According to LDA, ordered MoS₁.₂₅Se₀.₇₅ (P3m1) (biaxial ε∥ = -1%, (0001) plane) has a calculated electronic band gap of 0.2 eV.

According to PBE, Al2 As1 Bi2 In1 (Cm) has a V/N of 32 Å^3/atom.

According to PBE, Co1 Ge2 Ni3 Si2 (Pm) (biaxial ε∥ = -0.75%, (001) plane) has a V/N of 13 Å^3/atom.

At the PBEsol level, C1 Si3 Sn2 (P3m1) shows a ΔEf of 0.4 eV/atom.

At the GW (G₀W₀@PBE) level, ordered Cd₀.₅Zn₀.₅S (P4̄m2) (biaxial ε∥ = +0.5%, (110) plane) shows a calculated direct gap Eg,dir of 2.158 eV.

At the PBEsol level, Ca2TiRuO6 (P4/mmm) shows a V/N of 11 Å^3/atom.

At the PBE level, Ti2RuAl3 (I-4m2) (-1.2% biaxial strain in the (001) plane) shows a calculated electronic band gap of 0.0 eV.

According to GFN1-xTB (tight binding), Al2 As2 Ga1 P1 (I4̄m2) (remark: without LO-TO splitting) has a highest phonon wavenumber at q = 0 (without LO–TO splitting) of 389 cm^-1.